Calculated properties

crystal & space group & theory & colour CIELAB (L*) & colour CIELAB (a*) & colour CIELAB (b*) & colour CIELAB (C*) \\
\hline
YNiAs & P-6m2 & r²SCAN & 70 & 8 & 21 & 22 \\
Rh4Pd2Sn2B & I4/mmm & r²SCAN & 82 & 2 & 2 & 3 \\